Computed values

crystal  symmetry  case  functional  remark  result
monoclinic HfO2  P21/c  Ti on Hf's site next to Zr on Hf's site  HSE06  -  (0/+1) CTL above the VBM 0.29 eV; (0/+1) CTL below the CBM 5.40 eV; (-1/0) CTL above the VBM 3.72 eV; (-1/0) CTL below the CBM 1.97 eV; (-2/-1) CTL above the VBM 5.27 eV; (-2/-1) CTL below the CBM 0.42 eV
Mg₂Cd₂Te₃Se  C2, #5  Al_Mg  r²SCAN+rVV10 with HSE06 band edges  -  (0/+1) CTL above the VBM 2.29 eV; (0/+1) CTL below the CBM 0.03 eV
SbAsTeSe2  R3m  Te vacancy  DD-RSH-CAM  further charges may be stable  (+1/+2) CTL above the VBM 0.33 eV; (+1/+2) CTL below the CBM 0.00 eV; (0/+1) CTL above the VBM 0.33 eV; (0/+1) CTL below the CBM 0.00 eV
monoclinic AlNbO₄  -  V_O, 4i position, fractional coordinates 0.14, 0, 0.03  DD-RSH-CAM  further charges may be stable  (+1/+2) CTL above the VBM 4.97 eV; (+1/+2) CTL below the CBM 1.68 eV; (0/+1) CTL above the VBM 5.36 eV; (0/+1) CTL below the CBM 1.29 eV; (-1/0) CTL above the VBM 5.69 eV; (-1/0) CTL below the CBM 0.96 eV